binary-encounter-Bethe (BEB) theory on Hartree-Fock orbitals with an ωB97M-V threshold gives gaseous HfCp(OH)2 (name: (cyclopentadienyl)dihydroxohafnium) (remark: not checked against measurements; Hartree-Fock's electronic state may differ from DFT's) a rate coefficient for ionization by electron impact (Maxwell–Boltzmann distribution, k_BT_e = 2 eV) of 1.6e-15 m³/s, a rate coefficient for ionization by electron impact (Maxwell–Boltzmann distribution, k_BT_e = 3 eV) of 7.6e-15 m³/s, a rate coefficient for ionization by electron impact (Maxwell–Boltzmann distribution, k_BT_e = 5 eV) of 3.4e-14 m³/s and a rate coefficient for ionization by electron impact (Maxwell–Boltzmann distribution, k_BT_e = 10 eV) of 1.4e-13 m³/s. binary-encounter-Bethe (BEB) theory on Hartree-Fock orbitals with an ωB97M-V threshold gives gaseous GeCl3 (name: trichlorogermyl radical) (remark: not checked against measurements) a rate coefficient for ionization by electron impact (Maxwell–Boltzmann distribution, k_BT_e = 2 eV) of 2e-16 m³/s, a rate coefficient for ionization by electron impact (Maxwell–Boltzmann distribution, k_BT_e = 3 eV) of 1.9e-15 m³/s, a rate coefficient for ionization by electron impact (Maxwell–Boltzmann distribution, k_BT_e = 5 eV) of 1.5e-14 m³/s and a rate coefficient for ionization by electron impact (Maxwell–Boltzmann distribution, k_BT_e = 10 eV) of 8.1e-14 m³/s. binary-encounter-Bethe (BEB) theory on Hartree-Fock orbitals with an ωB97M-V threshold gives gaseous SnH(OMe) (name: hydrido(methoxo)tin) (remark: not checked against measurements) a rate coefficient for ionization by electron impact (Maxwell–Boltzmann distribution, k_BT_e = 2 eV) of 4.1e-16 m³/s, a rate coefficient for ionization by electron impact (Maxwell–Boltzmann distribution, k_BT_e = 3 eV) of 2.8e-15 m³/s, a rate coefficient for ionization by electron impact (Maxwell–Boltzmann distribution, k_BT_e = 5 eV) of 1.5e-14 m³/s and a rate coefficient for ionization by electron impact (Maxwell–Boltzmann distribution, k_BT_e = 10 eV) of 7e-14 m³/s. binary-encounter-Bethe (BEB) theory on Hartree-Fock orbitals with an ωB97M-V threshold gives gaseous W(CO)4(SMe2) (name: tetracarbonyl(dimethyl sulfide)tungsten) (remark: not checked against measurements; Hartree-Fock's electronic state may differ from DFT's) a rate coefficient for ionization by electron impact (Maxwell–Boltzmann distribution, k_BT_e = 2 eV) of 1.5e-15 m³/s, a rate coefficient for ionization by electron impact (Maxwell–Boltzmann distribution, k_BT_e = 3 eV) of 7.9e-15 m³/s, a rate coefficient for ionization by electron impact (Maxwell–Boltzmann distribution, k_BT_e = 5 eV) of 3.8e-14 m³/s and a rate coefficient for ionization by electron impact (Maxwell–Boltzmann distribution, k_BT_e = 10 eV) of 1.7e-13 m³/s. binary-encounter-Bethe (BEB) theory on Hartree-Fock orbitals with an ωB97M-V threshold gives gaseous AgCl(N2) (name: chloro(dinitrogen)silver) (remark: not checked against measurements; Hartree-Fock's electronic state may differ from DFT's) a rate coefficient for ionization by electron impact (Maxwell–Boltzmann distribution, k_BT_e = 2 eV) of 3.9e-16 m³/s, a rate coefficient for ionization by electron impact (Maxwell–Boltzmann distribution, k_BT_e = 3 eV) of 2.8e-15 m³/s, a rate coefficient for ionization by electron impact (Maxwell–Boltzmann distribution, k_BT_e = 5 eV) of 1.6e-14 m³/s and a rate coefficient for ionization by electron impact (Maxwell–Boltzmann distribution, k_BT_e = 10 eV) of 7.9e-14 m³/s. binary-encounter-Bethe (BEB) theory on Hartree-Fock orbitals with an ωB97M-V threshold gives gaseous SnMe2 (name: dimethyltin) (remark: not checked against measurements) a rate coefficient for ionization by electron impact (Maxwell–Boltzmann distribution, k_BT_e = 2 eV) of 8e-16 m³/s, a rate coefficient for ionization by electron impact (Maxwell–Boltzmann distribution, k_BT_e = 3 eV) of 4.5e-15 m³/s, a rate coefficient for ionization by electron impact (Maxwell–Boltzmann distribution, k_BT_e = 5 eV) of 2.2e-14 m³/s and a rate coefficient for ionization by electron impact (Maxwell–Boltzmann distribution, k_BT_e = 10 eV) of 9.2e-14 m³/s. binary-encounter-Bethe (BEB) theory on Hartree-Fock orbitals with an ωB97M-V threshold gives gaseous Ge(vinyl) (name: vinylgermanium) (remark: not checked against measurements) a rate coefficient for ionization by electron impact (Maxwell–Boltzmann distribution, k_BT_e = 2 eV) of 1.1e-15 m³/s, a rate coefficient for ionization by electron impact (Maxwell–Boltzmann distribution, k_BT_e = 3 eV) of 5.2e-15 m³/s, a rate coefficient for ionization by electron impact (Maxwell–Boltzmann distribution, k_BT_e = 5 eV) of 2.2e-14 m³/s and a rate coefficient for ionization by electron impact (Maxwell–Boltzmann distribution, k_BT_e = 10 eV) of 8.5e-14 m³/s. binary-encounter-Bethe (BEB) theory on Hartree-Fock orbitals with an ωB97M-V threshold predicts that gaseous PH2I (name: iodophosphine) (remark: not checked against measurements) has a rate coefficient for ionization by electron impact (Maxwell–Boltzmann distribution, k_BT_e = 2 eV) of 5e-16 m³/s, a rate coefficient for ionization by electron impact (Maxwell–Boltzmann distribution, k_BT_e = 3 eV) of 3.5e-15 m³/s, a rate coefficient for ionization by electron impact (Maxwell–Boltzmann distribution, k_BT_e = 5 eV) of 2e-14 m³/s and a rate coefficient for ionization by electron impact (Maxwell–Boltzmann distribution, k_BT_e = 10 eV) of 8.6e-14 m³/s. binary-encounter-Bethe (BEB) theory on Hartree-Fock orbitals with an ωB97M-V threshold gives gaseous RuHF (name: fluorohydridoruthenium) (remark: not checked against measurements; Hartree-Fock's electronic state may differ from DFT's; a ground state's spin is unsure) a rate coefficient for ionization by electron impact (Maxwell–Boltzmann distribution, k_BT_e = 2 eV) of 1.2e-16 m³/s, a rate coefficient for ionization by electron impact (Maxwell–Boltzmann distribution, k_BT_e = 3 eV) of 1e-15 m³/s, a rate coefficient for ionization by electron impact (Maxwell–Boltzmann distribution, k_BT_e = 5 eV) of 7e-15 m³/s and a rate coefficient for ionization by electron impact (Maxwell–Boltzmann distribution, k_BT_e = 10 eV) of 3.8e-14 m³/s. binary-encounter-Bethe (BEB) theory on Hartree-Fock orbitals with an ωB97M-V threshold gives gaseous GaMe(OSiH3) (name: methyl(siloxo)gallium) (remark: not checked against measurements) a rate coefficient for ionization by electron impact (Maxwell–Boltzmann distribution, k_BT_e = 2 eV) of 3.8e-16 m³/s, a rate coefficient for ionization by electron impact (Maxwell–Boltzmann distribution, k_BT_e = 3 eV) of 2.6e-15 m³/s, a rate coefficient for ionization by electron impact (Maxwell–Boltzmann distribution, k_BT_e = 5 eV) of 1.5e-14 m³/s and a rate coefficient for ionization by electron impact (Maxwell–Boltzmann distribution, k_BT_e = 10 eV) of 7.8e-14 m³/s. binary-encounter-Bethe (BEB) theory on Hartree-Fock orbitals with an ωB97M-V threshold predicts that gaseous HfCl2 (name: hafnium dichloride) (remark: not checked against measurements; Hartree-Fock's electronic state may differ from DFT's) has a rate coefficient for ionization by electron impact (Maxwell–Boltzmann distribution, k_BT_e = 2 eV) of 5.6e-16 m³/s, a rate coefficient for ionization by electron impact (Maxwell–Boltzmann distribution, k_BT_e = 3 eV) of 3.6e-15 m³/s, a rate coefficient for ionization by electron impact (Maxwell–Boltzmann distribution, k_BT_e = 5 eV) of 2e-14 m³/s and a rate coefficient for ionization by electron impact (Maxwell–Boltzmann distribution, k_BT_e = 10 eV) of 8.9e-14 m³/s. binary-encounter-Bethe (BEB) theory on Hartree-Fock orbitals with an ωB97M-V threshold predicts that gaseous Pd(OH)2 (name: dihydroxopalladium) (remark: not checked against measurements; its ionization threshold is unsure; Hartree-Fock's electronic state may differ from DFT's) has a rate coefficient for ionization by electron impact (Maxwell–Boltzmann distribution, k_BT_e = 2 eV) of 1e-16 m³/s, a rate coefficient for ionization by electron impact (Maxwell–Boltzmann distribution, k_BT_e = 3 eV) of 1e-15 m³/s, a rate coefficient for ionization by electron impact (Maxwell–Boltzmann distribution, k_BT_e = 5 eV) of 7.8e-15 m³/s and a rate coefficient for ionization by electron impact (Maxwell–Boltzmann distribution, k_BT_e = 10 eV) of 4.6e-14 m³/s. binary-encounter-Bethe (BEB) theory on Hartree-Fock orbitals with an ωB97M-V threshold gives gaseous AsOCl2 (name: dichlorooxoarsenic) (remark: not checked against measurements; its ionization threshold is unsure) a rate coefficient for ionization by electron impact (Maxwell–Boltzmann distribution, k_BT_e = 2 eV) of 1.3e-16 m³/s, a rate coefficient for ionization by electron impact (Maxwell–Boltzmann distribution, k_BT_e = 3 eV) of 1.4e-15 m³/s, a rate coefficient for ionization by electron impact (Maxwell–Boltzmann distribution, k_BT_e = 5 eV) of 1.1e-14 m³/s and a rate coefficient for ionization by electron impact (Maxwell–Boltzmann distribution, k_BT_e = 10 eV) of 6.3e-14 m³/s. binary-encounter-Bethe (BEB) theory on Hartree-Fock orbitals with an ωB97M-V threshold predicts that gaseous SeH(NH2) (name: amidohydridoselenium) (remark: not checked against measurements) has a rate coefficient for ionization by electron impact (Maxwell–Boltzmann distribution, k_BT_e = 2 eV) of 3.2e-16 m³/s, a rate coefficient for ionization by electron impact (Maxwell–Boltzmann distribution, k_BT_e = 3 eV) of 2.2e-15 m³/s, a rate coefficient for ionization by electron impact (Maxwell–Boltzmann distribution, k_BT_e = 5 eV) of 1.2e-14 m³/s and a rate coefficient for ionization by electron impact (Maxwell–Boltzmann distribution, k_BT_e = 10 eV) of 5.6e-14 m³/s. binary-encounter-Bethe (BEB) theory on Hartree-Fock orbitals with an ωB97M-V threshold predicts that gaseous WCl (name: tungsten monochloride) (remark: not checked against measurements; its ionization threshold is unsure; Hartree-Fock's electronic state may differ from DFT's) has a rate coefficient for ionization by electron impact (Maxwell–Boltzmann distribution, k_BT_e = 2 eV) of 5.9e-16 m³/s, a rate coefficient for ionization by electron impact (Maxwell–Boltzmann distribution, k_BT_e = 3 eV) of 3.8e-15 m³/s, a rate coefficient for ionization by electron impact (Maxwell–Boltzmann distribution, k_BT_e = 5 eV) of 2e-14 m³/s and a rate coefficient for ionization by electron impact (Maxwell–Boltzmann distribution, k_BT_e = 10 eV) of 8.3e-14 m³/s. binary-encounter-Bethe (BEB) theory on Hartree-Fock orbitals with an ωB97M-V threshold gives gaseous Mo(O)Me (name: methyloxomolybdenum) (remark: not checked against measurements; Hartree-Fock's electronic state may differ from DFT's) a rate coefficient for ionization by electron impact (Maxwell–Boltzmann distribution, k_BT_e = 2 eV) of 4.1e-16 m³/s, a rate coefficient for ionization by electron impact (Maxwell–Boltzmann distribution, k_BT_e = 3 eV) of 2.6e-15 m³/s, a rate coefficient for ionization by electron impact (Maxwell–Boltzmann distribution, k_BT_e = 5 eV) of 1.4e-14 m³/s and a rate coefficient for ionization by electron impact (Maxwell–Boltzmann distribution, k_BT_e = 10 eV) of 6.7e-14 m³/s.